Calculated properties

1. chlorine interstitial defect in amorphous In-Ga-Zn oxide of metal composition In:Ga:Zn = 1:4:1, Fermi level at the conduction band minimum, against ½Cl2: r²SCAN (remark: a learned potential made the glass; not checked against measurements) standard deviation over sites of the formation energy (charge -1) 0.54 eV
2. Ge (space group Fd-3m, no. 227), ordered alloy formed by replacing 1 out of every 16 Ge atoms with P, neutral Ge15P cell of symmetry F-43m, in shear on (111) along [11-2], other stresses relaxed: r²SCAN volume change (at 42% shear strain) -5.8 %, volume change (at 45.5% shear strain) -6.8 %
3. (001) surface of anatase TiO2, initially clean, following adsorption of 5.5 HCl nm⁻², reaction HCl(g) → HCl(surface, split or whole), 1.28 nm² cell: HSE06//r2SCAN+rVV10 (remark: not checked against measurements; a rebuilt layer, which a real surface needn't reach; the starting surface has a lower form) mean reaction energy (from zero up to this coverage) -1.28 eV, mean reaction energy (from 3.1 per nm² up to this coverage) -0.59 eV
4. bare β-Ga2O3 (010) surface, Cl atom (in Cl3Zr; bonded to Zr, and to Ga of the surface; one of 2 alike) of reacted ZrCl4 (split into Cl3Zr (on Ga and O) and Cl (on Ga)), coverage 0.73 per nm²: HSE06 ΔSCF on r2SCAN+rVV10 geometries (remark: not checked against measurements; the surface is metastable, as it has a lower form; other products may be lower) core-level Cl 2p3/2 binding-energy shift (relative to Cl bonded to Zr in gaseous ZrCl4) -1.35 eV
5. aqueous-phase reaction of OH⁻ with SiF3-SiH2SiH3 (Si cluster model) that breaks the Si-Si bond, 3 further explicit waters, etchant at 1 mol/L, associative path: r2SCAN-D4/SMD//B3LYP-D4 (remark: this method missed its lab check; no saddle was found, so a constrained structure stands in for it) Gibbs energy of the first transition state relative to the separated reactants (Si-O forms, 25 °C) 40.4 kJ/mol
6. otherwise clean InAs(110), reaction H* + H* → H2(g) (recombinative desorption) at two bonded surface atoms (In-H and As-H), 1.57 nm² cell: ωB97M-V//r2SCAN+rVV10 (remark: r2SCAN+rVV10 missed its lab check on barriers) activation barrier 1.66 eV, reverse barrier (from the adsorbed products) 1.73 eV
7. a-SiO2 at a surface coverage of 4.1 OH/nm², reaction O-H* + O-BH2* → (O)2BH* + H2 (later ligand exchange; following O-H* + BH3 → O-BH2* + H2; the grafted B is bonded to one O and one OH of the surface), 1.45 nm² cell: r2SCAN+rVV10 (remark: one patch of a glass that a learned potential made) highest occupied level of the slab (after the step, with any gaseous product gone, relative to vacuum) -8.12 eV, lowest unoccupied level of the slab (after the step, with any gaseous product gone, relative to vacuum) -1.75 eV, change in the cell's outward dipole (after the step, with any gaseous product gone, from the surface before the step) 0.14 e Å
8. gaseous BMe2Ph, name: dimethyl(phenyl)borane: CCSD(T)//ωB97X-D3(BJ) (remark: not checked against measurements) vertical ionization energy 9.29 eV, adiabatic ionization energy 8.90 eV
9. AlRh (space group Pm-3m, no. 221), zinc impurity atoms dissolved, rich limits set by the pure elements or spontaneous vacancies, ignoring other compounds: optB86b-vdW on r2SCAN geometries (remark: the same calculation in r2SCAN missed its lab check; this route is in doubt) equilibrium activation energy of diffusion by Rh vacancies, from its most stable site (Rh-rich) 8.71 eV, equilibrium activation energy of diffusion by Rh vacancies, from its most stable site (Al-rich) 3.51 eV
10. monoclinic HfO2 (space group P21/c), N on O's site next to N on O's site, on the O site with 3 Hf neighbours at a mean 2.08 Å and the O site with 3 Hf neighbours at a mean 2.08 Å, net spin 0 μB at charge 0 and 1 μB at charge -1, in a metastable form at charge -1: r²SCAN (remark: it has rearranged away from the named sites; one charge is never the lowest (negative U); such energies were too low in their lab check) vertical photoionization energy (electron release from charge -1) 1.64 eV
11. ZnO, S_O-V_O, charge 0, Cs symmetry, local vibrational mode: the 3rd highest of 3, in a phonon gap: HSE06 at r2SCAN's lattice (remark: its lab check passed, but had no case like this) harmonic wavenumber 348 cm-1
12. gallium zinc oxide (amorphous, 1 Ga per 5 Zn), O atom (neighbours Ga at 1.92 Å (which has 3 O), Zn at 1.92 Å (4 O), Zn at 2.11 Å (4 O), Zn at 2.16 Å (5 O); 2.72 Å from the defect) at an O vacancy holding one H (charge -1; as H on metal; the missing O was bonded to 1 Ga and 2 Zn; nearest metals Ga at 1.5 Å, Zn at 1.5 Å, Zn at 1.9 Å, Zn at 3.1 Å and Zn at 3.2 Å): LAK on r2SCAN geometries (remark: such values missed their lab check; a learned potential made the glass; it may ionize in a larger cell; metals trap two of the electrons, and in HSE06 such forms are almost never as stable as charge +1) quadrupole coupling C_Q of ¹⁷O 1.93 MHz, field-gradient asymmetry η 0.56
13. wet-etch step in which aqueous F⁻ breaks the W-O bond of the WO3 cluster model WO2(OH)-OWO2OH, no further explicit waters, etchant at 1 mol/L, a path on which the metal first binds the new group: LC-ωPBE-D3(BJ)/SMD//B3LYP-D4 (remark: this method missed its lab check; the change with temperature is unreliable; the metal has fewer neighbors than in many solids, so may react far more easily than its film; the metal may hold too few waters; with so few waters the barrier may be far off; ωB97M-V's barriers on metals are below measured ones; forms with a further bridge, which can be much lower, were left out) log10 of the Eyring rate per bond in s⁻¹ (80 °C, 1 mol/L of etchant) 8.2
14. zircon-type HfSiO4, Si_Hf-Ti_Hf, charge 0: r²SCAN Bader charge of O (one atom 3.6 Å from the defect's centre) -1.44 e, Bader charge of O (one atom 3.7 Å from the defect's centre) -1.44 e, Bader charge of O (one atom 3.9 Å from the defect's centre) -1.44 e, Bader charge of Si (one atom 4.0 Å from the defect's centre) 3.18 e
15. ordered Mg0.5Zn0.5O (space group Pmc21, no. 26), Ba_Mg, an ordered alloy, with the pure elements as reservoirs: HSE06 (remark: not checked against measurements) formation energy with Fermi level in mid gap 1.79 eV, most stable charge with Fermi level in mid gap 0.00 e, formation energy with Fermi level at valence band top (charge +1) 1.59 eV, formation energy with Fermi level at valence band top (charge 0) 1.79 eV
16. amorphous In-Zn oxide (In:Zn = 2:1), In atom (neighbours O at 2.03, 2.09, 2.13, 2.29 and 2.35 Å; nearest metal In at 3.13 Å; 2.31 Å from the defect) at an O vacancy (charge +2; the missing O was bonded to 3 In; nearest metals In at 2.0 Å, In at 2.3 Å, Zn at 3.3 Å, In at 3.3 Å and In at 3.6 Å): HSE06 on r2SCAN geometries (remark: such values missed their lab check, which had only other elements; a learned potential made the glass; the structure isn't a minimum in HSE06; includes a lasting rearrangement of the glass) quadrupole coupling C_Q of ¹¹⁵In 443 MHz, field-gradient asymmetry η 0.64
17. amorphous 1:3:6 indium-gallium-zinc oxide, O atom (neighbours Zn at 1.97 Å (which has 4 O), Ga at 2.02 Å (5 O), Zn at 2.10 Å (5 O), In at 2.16 Å (6 O)), defect-free, quenched sample 5, 1 eV broadening, energy scale calibrated to ZnO's measured peak: r2SCAN with half a core hole (remark: such values missed their lab check; a learned potential made the glass) onset of the O K-edge absorption (where the cross-section reaches 0.25 Mb) 531.54 eV, centroid of the O K-edge absorption (over 528 to 548 eV) 538.94 eV, peak energy of the O K-edge absorption (1st of 2 peaks) 534.5 eV, peak energy of the O K-edge absorption (2nd of 2 peaks) 539.9 eV
18. amorphous-phase GeO2, one Ar atom, at one cell's bottleneck, in a ring of 7 Ge and 7 O atoms, centred 2.36 Å from the nearest atom of the undisturbed glass, closest contact Ar to O 2.77 Å, at the transition state: r2SCAN+rVV10 (remark: a learned potential made the glass) Bader charge of Ar -0.01 e, largest displacement of an atom of the glass 0.53 Å, strain energy of the glass 0.35 eV
19. amorphous 10:1:1 indium-gallium-zinc oxide, H atom (neighbours In at 1.74 Å (which has 4 O), In at 1.96 Å (6 O); nearest O at 2.51 and 2.53 Å) at interstitial H (charge -1; as H on metal; nearest metals In at 1.7 Å, In at 2.0 Å, In at 3.1 Å, In at 3.5 Å and Ga at 3.7 Å): HSE06 on r2SCAN geometries (remark: such values missed their lab check, which had only other elements; a learned potential made the glass; usually not the lowest form at this charge) quadrupole coupling C_Q of ²H 0.087 MHz, field-gradient asymmetry η 0.12
20. ScF3(100) at its fivefold site, reaction Sc(THF)* + 3 F* → Sc vacancy + ScF3(THF)(g) at a top Sc atom (originally bonded to 5 F), 1.62 nm² cell: ωB97M-V//r2SCAN+rVV10 (remark: not checked against measurements; includes a rearrangement of the surface; the vacancy's form may be peculiar to r2SCAN+rVV10) desorption energy of the etch product 5.81 eV
21. clean (110) surface of GaAs, surface Ga atom (bonded to 3 As, and to C of the adsorbate; 0.3 Å below the adsorbate-free surface's top heavy atom) beside intact adsorbed hexafluorobutadiene, coverage 0.74 per nm²: PBEsol ΔSCF on r2SCAN+rVV10 geometries (remark: its lab check passed, but had no case like this; its calibration, in a metal, may not carry over) core-level Ga 2p3/2 binding energy (from the vacuum level of the adsorbate-free surface, calibrated to one measured line) 1121.53 eV
22. zinc-blende-type AlN alloyed with B and Y at cation fractions of 4.17% and 4.17%, respectively, stress-free, one quasi-random Al44B2Y2N48 cell: r2SCAN+rVV10 effective coordination number of N 3.8, mean bond length of N 1.880 Å
23. (2×1)-reconstructed Si(100) surface with each dimer atom capped by one H, Sb atom (in C4H10O2Sb; bonded to 2 O, and to Si of the surface) of the adsorbed product of the step Si-H* + Sb(OEt)3 → Si-Sb(OEt)2* + EtOH, coverage 0.85 per nm²: r2SCAN on r2SCAN+rVV10 geometries (remark: the product may have lower forms) Bader charge of Sb (ground state) 1.25 e
24. an adlayer of dmbd on Al/Ru-terminated RuAl(110), 1.77 nm² cell, dmbd: 2,3-dimethylbutadiene: r2SCAN+rVV10//rev-vdW-DF2 (remark: not checked against measurements; the slab's lower magnetic state isn't used) mean adsorption energy per adsorbate (negative if bound) (0.6 per nm²) -2.45 eV, mean adsorption energy per adsorbate (negative if bound) (1.1 per nm²) -2.47 eV, mean adsorption energy per adsorbate (negative if bound) (1.7 per nm²) -2.48 eV, mean adsorption energy per adsorbate (negative if bound) (2.3 per nm²) -2.39 eV, mean adsorption energy per adsorbate (negative if bound) (3.9 per nm²) -1.16 eV